Calculated properties

compound, symmetry, system, functional, remark, result
cubic Laves phase Co2Ti, -, "niobium replacing titanium (Nb(Ti)), on 1 of 8 sublattice sites", DFT (PBEsol), -, substitution energy 0.48 eV
AgLa2Mg4Pt, "Amm2, no. 38", "(110) slab, film thickness 3.9 Å", r2SCAN meta-GGA, -, work function 2.88 eV
ordered Mg0.8Cd0.2Te, "R3m, no. 160", "(11-20) slab, film thickness 4.6 Å", DFT (PBEsol), -, surface energy 0.30 J/m2
Cu2S2Se2SiZn, "C2, no. 5", -, r2SCANh, -, calculated widest gap near the Fermi level 1.965 eV; calculated gap between filled and empty levels 1.965 eV
CuHf2InO6, "R3, no. 146", "neutral vacant indium site (Va(In)), simulation box of 40 atoms", r2SCAN+rVV10, -, net spin moment of the cell 3 μB; largest spin moment on one atom 0.610 μB
Zr2WMo3, R-3m, "Ti substituting for W, 1 in 4", mBEEF, doubtful: it includes the strain energy of another functional's geometry, substitution energy 0.01 eV
MgO3Zr, "Pnma, no. 62", -, DFT-LDA, -, calculated band gap 3.98 eV
HgZn4Te5, I-4m2, "(100) surface, 6.5 Å film", HSEsol, -, ionization energy 5.57 eV